- rutile tin dioxide, N$_{O}$ defect: DD-RSH-CAM (remark: this method missed its lab check on levels) emission width at 300 K (hole capture at charge -1) 0.65 eV
- α-cristobalite SiO$_{2}$(101) with a single-silanol density of 4.9 nm⁻², band of the Si-O stretch of OH bonded to Si (mixed with the motion of the slab's own bonds; one mode per cell) at the reacting site after the step O-H* + SiMe3Cl → O-SiMe2Cl* + CH4, 1.6 nm² cell: r2SCAN+rVV10 (remark: not checked against measurements; the product may have lower forms) infrared intensity (per cell, field normal to the surface) 18 km/mol
- CH$_{3}$C(CH)OH on CsCl-type RuSi(110) terminated by both Ru and Si: rev-vdW-DF2 net Bader charge on the adsorbate -0.77 e, work function change on adsorption (one adsorbate per 0.97 nm²) -0.51 eV, highest harmonic wavenumber of the adsorbate 3338 cm-1
- HfO$_{2}$ (amorphous, 6.7 surface OH per nm²), surface Hf atom (bonded to 6 O, and to O of the adsorbate; 3.2 Å below the adsorbate-free surface's top heavy atom; one of 3 alike) beside intact adsorbed Hf(OMe)4, coverage 0.84 per nm²: PBEsol ΔSCF on r2SCAN+rVV10 geometries (remark: its lab check passed, but had no case like this; one small patch, and a learned potential made the glass; less sure for a transition metal in a compound) core-level Hf 4f7/2 binding-energy shift (relative to the substrate's own line) 0.19 eV
- isolated neutral Sr–Ba diatomic system, lowest electronic state found, positive if the Ba end is positive: scalar-relativistic r2SCAN dipole moment (3.75 Å apart) 0.54 D
- 5-layer stack of MoS2 in AbA BcB CaC AcA CbC stacking, sites lettered from the bottom, anions in capitals: optB86b-vdW (remark: not checked against measurements) mean electrostatic potential at layer 2's atoms minus layer 1's (from the bottom) -50.3 mV, mean electrostatic potential at layer 3's atoms minus layer 2's (from the bottom) -59.5 mV, mean electrostatic potential at layer 4's atoms minus layer 3's (from the bottom) -1.4 mV, mean electrostatic potential at layer 5's atoms minus layer 4's (from the bottom) -65.2 mV
- CH$_{2}$C(C)CH(a) → CH$_{2}$CC(a) + CH(a) on Ru(0001) precovered with 3.9 × 10¹⁴ CN/cm², 1.02 nm² cell: RPBE//rev-vdW-DF2 (remark: not checked against measurements; the layer rearranges into a higher form than its reference, and a lower one may exist) reaction energy (each species adsorbed separately) -0.31 eV
- a free-standing (100) film of 6 cation layers cut from monoclinic (P21/c) ZrO2, with 2 × (O replaced by NH) on each face per 28 Å² cell: r2SCAN+rVV10 (remark: not checked against measurements; sensitive to the arrangement of H) magnitude of the difference between its faces' vacuum levels 0.00 eV, change in ionisation energy from the bare film (from the bulk band edge, mean of both faces) -1.62 eV
- reaction Me-amd* → CH3NC(CH3)NCH2* + H* on Al/Sc-terminated Al3Sc(111), Me-amd: N,N'-dimethylacetamidinate: rev-vdW-DF2 (remark: this method missed its lab check) activation barrier from the adsorbed reactant 1.02 eV
- amorphous In-Zn oxide (In:Zn = 1:1), O atom (bonded to 1 In and 2 Zn at 1.91 to 2.03 Å), defect-free, quenched sample 2: r²SCAN (remark: such values missed their lab check; a learned potential made the glass) quadrupole coupling C_Q of ¹⁷O 4.43 MHz, field-gradient asymmetry η 0.83
- single C atom on a freestanding h-BN monolayer with one B vacancy: HSE06-D3(BJ) on r2SCAN+rVV10 geometries (remark: r2SCAN+rVV10 missed the one such barrier measured; only between two bound sites, not for getting free; partly strain, at r2SCAN+rVV10's lattice constant) barrier to pass through the sheet from where it lands 0.02 eV
- WSi$_{2}$ (tungsten disilicide) in I4/mmm, Na diffusion via vacancies, on Si's site, paired with a vacancy of Si, rich limits set by the pure elements or spontaneous vacancies, ignoring other compounds: RPBE on r2SCAN geometries (remark: the same calculation in r2SCAN missed its lab check; may not be converged with the cell's size; diffusion in real samples may be far faster) activation energy of diffusion with equilibrium vacancies (W-rich) 2.27 eV, activation energy of diffusion with equilibrium vacancies (Si-rich) 2.73 eV
- bare Mo(110), reaction MoCp2H2 → MoH(C5H5)2* + H* (MoCp2H2 = bis(cyclopentadienyl)dihydridomolybdenum) at a full inhibitor layer of aniline (bound by aniline → C6H6N* + ½ H2; 2.6 per nm²), less one molecule per cell,, 1.54 nm² cell, gas at 10 Pa: transition-state theory on rev-vdW-DF2//r2SCAN+rVV10 (remark: not checked against measurements; assumes that the H is carried off; with estimated vibrations) log10 of the net rate per site in s⁻¹, ignoring competing reactions (150 °C) 4.2, log10 of the net rate per site in s⁻¹, ignoring competing reactions (250 °C) 4.2, log10 of the net rate per site in s⁻¹, ignoring competing reactions (350 °C) 4.1
- dipolar dissociation (DD) channel e⁻ + TaCl$_{4}$(OAc) → [OAc]⁻ + [TaCl$_{4}$]⁺ + e⁻ (gas phase): ωB97M-V//ωB97X-D3(BJ) (remark: not checked against measurements) thermochemical threshold energy at 0 K 8.34 eV
- gas-phase ion-pair formation e⁻ + GeH3(NMe2) → GeH2(NMe2)⁺ + H⁻ + e⁻: ωB97M-V//ωB97X-D3(BJ) (remark: not checked against measurements) thermochemical threshold energy at 0 K 9.02 eV
- amorphous form of InGaZnO$_{4}$, In atom (bonded to 6 O; 2.70 Å from the defect) at interstitial H (charge +1; as a hydroxyl; nearest metals In at 2.5 Å, In at 2.7 Å, Ga at 2.7 Å, Ga at 2.9 Å and In at 3.1 Å): r²SCAN (remark: such values missed their lab check, which had only other elements; a learned potential made the glass) quadrupole coupling C_Q of ¹¹⁵In -101 MHz, field-gradient asymmetry η 0.78